Computed values

| Compound | Symmetry | System | Method | Nuclear quadrupole coupling constant (NQCC) of gallium-69 [MHz] | EFG asymmetry parameter η | net spin within the atom's Voronoi cell [electrons] | Spin-up minus spin-down s occupation in the atom's PAW sphere [electrons] | l = 1 component of the spin population in the atom's PAW sphere [electrons] | d-orbital spin population in the atom's PAW sphere [electrons] |
|---|---|---|---|---|---|---|---|---|---|
| wurtzite GaN | P63mc | As on N's site next to Fe on Ga's site, charge -1, spin 2, about C1 symmetry, nucleus: Ga with 4 N at 1.90 to 1.96 Å, 3.23 Å from the atom with the most spin | HSE06 | -13.1 | 0.45 | 0.007 | 0.002 | 0.003 | 0.003 |